Calculated properties

Calculations on a free-standing (101) film of 8 cation layers cut from polar orthorhombic (Pca21) Hf0.5Zr0.5O2 (polar axis c, Hf and Zr in alternate planes, with 1 × (F⁻ added on the positive face and H⁺ added on the negative face) per 37 Å² cell) with one-shot HSE06 on r2SCAN+rVV10 orbitals and geometries (remark: not checked against measurements) yield a surface energy σ (mean of both faces, relative to the crystal and free HF at 0 K) of 1.09 J m-2, an energy above the monoclinic bulk (space group P21/c), with HF referenced to the free molecule at 0 K of 378.7 meV per cation, a parent bulk phase energy with the monoclinic (P21/c) bulk set to zero of 66.1 meV per cation and an E<sub>ads</sub> per charge pair put on the faces of the bare film by taking up HF (negative if favourable) of -3.283 eV.

With LDA on r2SCAN+rVV10 geometries, we obtain for a free-standing (110) film of 8 cation layers cut from monoclinic (P21/c) HfO2 (with 3 × (O replaced by NH) on each face per 38 Å² cell) (remark: not checked against measurements) a surface energy σ (mean of both faces, relative to the crystal and free NH3 and H2O at 0 K) of 3.06 J m-2, an energy measured from bulk monoclinic (P21/c) and reservoirs of free NH<sub>3</sub> and H<sub>2</sub>O at 0 K of 903.0 meV per cation and a ΔE per O → NH substitution vs. the bare slab (NH<sub>3</sub> in, H<sub>2</sub>O out, negative if favorable) of 1.054 eV.

With PBEsol on r2SCAN+rVV10 geometries, we obtain for a freestanding ZrO<sub>2</sub> membrane with (110) faces and 8 cation layers, derived from the monoclinic P21/c polymorph (in-plane lattice relaxed, with areas as cut, bare) (remark: not checked against measurements) a surface energy σ (mean of both faces) of 1.34 J m-2, a relative energy with the bulk monoclinic (P21/c) phase set to zero of 403.4 meV per cation and an absolute vacuum-level difference between the two surfaces of 0.00 eV.